First-principles data

| Crystal | Space group | Case | Method | Remark | Result |
|---|---|---|---|---|---|
| monoclinic HfO2 | P21/c | H_i-Mg_Hf associate, ground-state structure at each charge state q | hybrid DFT (HSE06) | the pair may not be bound; it may have changed its form; not checked against measurements | change in formation energy at -2% biaxial strain in the (001) plane (charge -3, Fermi level at the valence band top) 318 meV |
| beta-Ga2O3 | C2/m | Te_O center, ground-state structure at each charge state q | hybrid DFT (HSE06) | it may have changed its form; not checked against measurements | change in formation energy at -2% biaxial strain in the (001) plane (charge +2, Fermi level at the valence band top) 298 meV |